First-principles data

## Rb$_{2}$HgGeSe$_{4}$ (space group I$\bar{4}$2m, no. 121)
PET-OMat-S (machine-learned potential) results
minimum optical phonon frequency ω$_{min}$ at the Γ point (imaginary modes negative): 35.84 cm-1

## Pd$_{8}$GaTe$_{2}$ (space group P$\bar{1}$, no. 2)
PET-OMAD-S (machine-learned potential) results
minimum optical phonon frequency ω$_{min}$ at the Γ point (imaginary modes negative): 30.62 cm-1